DFT results

[DFT (r2SCAN)] reduced-density amorphous InGaZnO4 (ρ = 5.53 g cm⁻³), O atom (bonded to 2 In and 1 Zn at 1.93 to 2.11 Å), defect-free, quenched sample 3 (remark: such values missed their lab check; a learned potential made the glass): C_Q(¹⁷O) = 5.22 MHz, asymmetry parameter η of the electric field gradient tensor = 0.38